First-principles data

RhAl3S6 in R-3 by PET-OMat-S (machine-learned potential) -> B_0 85 GPa
rhombohedral In2SeS in R3m, rhombohedral, lattice fixed to that of Y2SeS by r2SCAN (remark: without LO-TO splitting) -> highest optical phonon frequency at Γ 207 cm⁻¹
monoclinic TiSiTa2C4 in P2/m, monoclinic, lattice fixed to that of TiAlTa2C4 by HSEsol -> density of states within about 0.2 eV of the Fermi energy 0.259 states/eV per atom
tetragonal Hf2SiP3 in P-4m2, tetragonal by PBEsol (remark: doubtful) -> resistivity ρ at 300 K 24.3 uOhm cm